{"compound": "TiN(100) (clean surface)", "system": "reaction OctSH → C8H17S* + H* (by S-H scission, on the surface's metal atoms; OctSH = 1-octanethiol), lateral cell area 1.78 nm², under 10 Pa of gas", "method": "transition-state theory on optB88-vdW//r2SCAN+rVV10", "remark": "r2SCAN+rVV10 missed its lab check on sticking probabilities; a structure isn't fully relaxed; assumes that the H is carried off; crowded by its periodic images", "log10(r_net / s⁻¹) per site at 150 °C, competing reactions neglected": 4.3, "log10(r_net / s⁻¹) per site at 250 °C, competing reactions neglected": 4.3, "log10(r_net / s⁻¹) per site at 350 °C, competing reactions neglected": 4.2, "log10(r_net / s⁻¹) per site at 450 °C, competing reactions neglected": 4.0}
{"compound": "a-Si3N4 with an areal density of 4.3 per nm² for NH2 and 4.3 per nm² for NH", "system": "reaction N-H* + HfCp2Me2 → N-Hf(C5H5)2Me* + CH4 (HfCp2Me2 = bis(cyclopentadienyl)dimethylhafnium) at a full inhibitor layer of acetic acid (bound by AcOH + NH2* → C2H3O2* + NH3; 4.3 per nm²), less one molecule per cell,, lateral cell area 1.16 nm², under 10 Pa of gas", "method": "transition-state theory on ωB97M-V//r2SCAN+rVV10", "remark": "not checked against measurements; its edge-sharing tetrahedra may be unusually reactive; one patch of a glass that a learned potential made; the slab has a lower form; with estimated vibrations", "log10(r_net / s⁻¹) per site at 150 °C, competing reactions neglected": -10.7, "log10(r_net / s⁻¹) per site at 250 °C, competing reactions neglected": -9.3, "log10(r_net / s⁻¹) per site at 350 °C, competing reactions neglected": -8.3}
{"compound": "model SiOCH: methylated a-SiO2, 2.8 Si-CH3 nm⁻², 1.4 OH nm⁻²", "system": "reaction O-H* + GeH4 → O-GeH3* + H2, lateral cell area 1.45 nm², under 10 Pa of gas", "method": "transition-state theory on optB88-vdW//r2SCAN+rVV10", "remark": "r2SCAN+rVV10 missed its lab check on sticking probabilities; one patch of a glass that a learned potential made; the slab may have a lower form", "log10(r_net / s⁻¹) per site at 150 °C, competing reactions neglected": -16.6, "log10(r_net / s⁻¹) per site at 250 °C, competing reactions neglected": -13.2, "log10(r_net / s⁻¹) per site at 350 °C, competing reactions neglected": -10.8, "log10(r_net / s⁻¹) per site at 450 °C, competing reactions neglected": -9.0}
{"compound": "amorphous Ta2O5 with 4.7 OH/nm²", "system": "reaction O-H* + Ru(EtCp)(dmpd) → O-Ru(EtCp)* + Hdmpd (Ru(EtCp)(dmpd) = (2,4-dimethylpentadienyl)(ethylcyclopentadienyl)ruthenium), lateral cell area 1.27 nm², under 10 Pa of gas", "method": "transition-state theory on optB88-vdW//r2SCAN+rVV10", "remark": "r2SCAN+rVV10 missed its lab check on sticking probabilities; a lower path may exist; one patch of a glass that a learned potential made; the product can fall back, so it assumes a further step that takes 1 s; the saddle may be that of another motion; the slab has a lower form; with estimated vibrations", "log10(r_net / s⁻¹) per site at 150 °C, competing reactions neglected": -4.4, "log10(r_net / s⁻¹) per site at 250 °C, competing reactions neglected": -2.4, "log10(r_net / s⁻¹) per site at 350 °C, competing reactions neglected": -1.2, "log10(r_net / s⁻¹) per site at 450 °C, competing reactions neglected": -0.3}